In12P6BiSb4As (Cm) / PBEsol / energy of mixing ΔE_mix (reference states: In6P3Sb2As and In6P3BiSb2, both in space group Cm): 0.941 meV atom⁻¹